DFT results

- solid Li(C12H25Si2)(tmeda) (C12H25Si2 has SMILES C[Si](C)(C)C1=C[C-]([Si](C)(C)C)CCC1), molecular crystal, space group Pna21, 4 formula units per primitive cell, an ordered model of a disordered crystal: PBE0-D4//rev-vdW-DF2 (remark: the same calculation in rev-vdW-DF2 missed its lab check on differences between like compounds) ΔE_sub (static, no vibrations) 107.9 kJ mol⁻¹, ΔH_sub(298 K) estimated as ΔE_static − 2RT 102.9 kJ mol⁻¹, dispersion component (D4) of the static energy of sublimation 120.6 kJ mol⁻¹
- solid Fe(C9H12Br)2 (C9H12Br has SMILES CC(C)(C)[c-]1ccc(Br)c1), molecular crystal, space group P21/c, 4 formula units per primitive cell: r2SCAN+rVV10//rev-vdW-DF2 (remark: the same calculation in rev-vdW-DF2 missed its lab check on differences between like compounds) ΔE_sub (static, no vibrations) 125.0 kJ mol⁻¹, ΔH_sub(298 K) estimated as ΔE_static − 2RT 120.0 kJ mol⁻¹
- sublimation Hf2(C8H20N2Si)4(s) → Hf2(C8H20N2Si)4(g) (C8H20N2Si has SMILES CC(C)[N-][Si](C)(C)[N-]C(C)C), molecular crystal, space group P21/c, 4 formula units per primitive cell, hypothetical packing copied from the Zr analogue: r2SCAN+rVV10//rev-vdW-DF2 (remark: the same calculation in rev-vdW-DF2 missed its lab check on differences between like compounds) ΔE_sub (static, no vibrations) 199.0 kJ mol⁻¹, ΔH_sub(298 K) estimated as ΔE_static − 2RT 194.0 kJ mol⁻¹
- solid Sn(C16H36N3O)2 (C16H36N3O has SMILES CC(C)(C)NCC([O-])(CNC(C)(C)C)CNC(C)(C)C), molecular crystal, space group P21/c, 4 formula units per primitive cell: PBE0-D4//rev-vdW-DF2 (remark: the same calculation in rev-vdW-DF2 missed its lab check on differences between like compounds) ΔE_sub (static, no vibrations) 139.1 kJ mol⁻¹, ΔH_sub(298 K) estimated as ΔE_static − 2RT 134.2 kJ mol⁻¹, dispersion component (D4) of the static energy of sublimation 166.2 kJ mol⁻¹
- solid Hf(C7H14NO)4 (C7H14NO has SMILES CC(C)N=C([O-])C(C)C), molecular crystal, space group P-1, 4 formula units per primitive cell, hypothetical packing copied from the Zr analogue: r2SCAN+rVV10//rev-vdW-DF2 (remark: the same calculation in rev-vdW-DF2 missed its lab check on differences between like compounds) ΔE_sub (static, no vibrations) 160.2 kJ mol⁻¹, ΔH_sub(298 K) estimated as ΔE_static − 2RT 155.2 kJ mol⁻¹
- solid Pb(C15H27Si)2 (C15H27Si has SMILES Cc1c(C)c([Si](C)(C)C(C)(C)C)[c-](C)c1C), molecular crystal, space group P21/c, 2 formula units per primitive cell, an ordered model of a disordered crystal: r2SCAN+rVV10//rev-vdW-DF2 (remark: the same calculation in rev-vdW-DF2 missed its lab check on differences between like compounds) ΔE_sub (static, no vibrations) 168.2 kJ mol⁻¹, ΔH_sub(298 K) estimated as ΔE_static − 2RT 163.2 kJ mol⁻¹
- sublimation Al2(C7H16NO)2(tBu)4(s) → Al2(C7H16NO)2(tBu)4(g) (C7H16NO has SMILES CC(C)(C)NCCC[O-]), molecular crystal, space group C2/c, 4 formula units per primitive cell, hypothetical packing copied from the Ga analogue, an ordered model of a disordered crystal: PBE0-D4//rev-vdW-DF2 (remark: the same calculation in rev-vdW-DF2 missed its lab check on differences between like compounds) ΔE_sub (static, no vibrations) 146.9 kJ mol⁻¹, ΔH_sub(298 K) estimated as ΔE_static − 2RT 142.0 kJ mol⁻¹, dispersion component (D4) of the static energy of sublimation 176.6 kJ mol⁻¹
- solid Cr(C13H14)(CO)3 (C13H14 has SMILES C=CCC1=C(C)Cc2ccccc21), molecular crystal, space group P21/c, 4 formula units per primitive cell: PBE0-D4//rev-vdW-DF2 (remark: the same calculation in rev-vdW-DF2 missed its lab check on differences between like compounds) ΔE_sub (static, no vibrations) 118.4 kJ mol⁻¹, ΔH_sub(298 K) estimated as ΔE_static − 2RT 113.4 kJ mol⁻¹, dispersion component (D4) of the static energy of sublimation 112.2 kJ mol⁻¹
- solid Cr(py)(CO)3, molecular crystal, space group P21/c, 4 formula units per primitive cell: r2SCAN+rVV10//rev-vdW-DF2 (remark: the same calculation in rev-vdW-DF2 missed its lab check on differences between like compounds) ΔE_sub (static, no vibrations) 108.7 kJ mol⁻¹, enthalpy of sublimation at 298 K 102.3 kJ mol⁻¹
- sublimation 1/2 Zn2(C7H14NS2)4(s) → ZnC14H28N2S4(g) (C7H14NS2 has SMILES CCCCN(CC)C(=S)[S-]), molecular crystal, space group Pbca, 4 formula units per primitive cell, an ordered model of a disordered crystal: r2SCAN-D4//rev-vdW-DF2 (remark: the same calculation in rev-vdW-DF2 missed its lab check on differences between like compounds) ΔE_sub (static, no vibrations) 158.0 kJ mol⁻¹, ΔH_sub(298 K) estimated as ΔE_static − 2RT 153.0 kJ mol⁻¹
- Fe2(CO)6(Se2) (solid), molecular crystal, space group P-1, 2 formula units per primitive cell: PBE0-D4//rev-vdW-DF2 (remark: the same calculation in rev-vdW-DF2 missed its lab check on differences between like compounds) ΔE_sub (static, no vibrations) 94.6 kJ mol⁻¹, enthalpy of sublimation at 298 K 90.0 kJ mol⁻¹, dispersion component (D4) of the static energy of sublimation 107.1 kJ mol⁻¹
- solid Fe(C11H5F6N3)(hfac)2 (C11H5F6N3 has SMILES FC(F)(F)c1cc(C(F)(F)F)nc(-c2ccccn2)n1), molecular crystal, space group P21/c, 4 formula units per primitive cell: rev-vdW-DF2 (remark: this method missed its lab check on differences between like compounds; this functional's sublimation energies depend on the pseudopotentials) ΔE_sub (static, no vibrations) 160.8 kJ mol⁻¹, ΔH_sub(298 K) estimated as ΔE_static − 2RT 155.8 kJ mol⁻¹, energy required to separate the crystal into isolated molecules frozen at their crystal geometry 177.2 kJ mol⁻¹, monomer relaxation energy E(optimized) − E(crystal geometry) -16.4 kJ mol⁻¹
- solid Gd(C9H19N2)(C5Me5)2 (C9H19N2 has SMILES CCC(=NC(C)C)[N-]C(C)C), molecular crystal, space group P21/c, 4 formula units per primitive cell, hypothetical packing copied from the Y analogue: r2SCAN-D4//rev-vdW-DF2 (remark: the same calculation in rev-vdW-DF2 missed its lab check on differences between like compounds) ΔE_sub (static, no vibrations) 131.0 kJ mol⁻¹, ΔH_sub(298 K) estimated as ΔE_static − 2RT 126.0 kJ mol⁻¹, dispersion component (D4) of the static energy of sublimation 93.0 kJ mol⁻¹
- solid Hf(C7H13N2)2(NEt2)2 (C7H13N2 has SMILES CN=C(C)C=C(C)[N-]C), molecular crystal, space group P21/c, 4 formula units per primitive cell, hypothetical packing copied from the Zr analogue: rev-vdW-DF2 (remark: this method missed its lab check on differences between like compounds; this functional's sublimation energies depend on the pseudopotentials) ΔE_sub (static, no vibrations) 149.5 kJ mol⁻¹, ΔH_sub(298 K) estimated as ΔE_static − 2RT 144.6 kJ mol⁻¹, energy required to separate the crystal into isolated molecules frozen at their crystal geometry 154.5 kJ mol⁻¹, monomer relaxation energy E(optimized) − E(crystal geometry) -5.0 kJ mol⁻¹